| Formula | Symmetry | Functional | Remark | Mixing energy relative to CoN and FeN in the F$\bar{4}$3m structure [meV/atom] |
|---|---|---|---|---|
| FeCo$_3$N$_4$ | P$\bar{4}$3m, No. 215 | LDA | doubtful: the cell and its end members may not have kept one structure | -15.34 |